Computed values

Calculations on a surface O atom (bonded to 2 Hf, and to Si of the adsorbate; 0.1 Å above the adsorbate-free surface's top heavy atom) beside intact adsorbed Si2Cl6 on clean monoclinic HfO<sub>2</sub>(-111) slab (0.76 nm⁻² coverage) with HSE06 ΔSCF on r²SCAN+rVV10 geometries (remark: its lab check passed, but had no case like this; at best metastable, as a reacted form is lower) yield an O 1s binding energy (referenced to the vacuum level of the adsorbate-free surface, calibrated to one measured line) of 536.25 eV and an O 1s chemical shift referenced to the substrate's own O 1s line of 0.77 eV.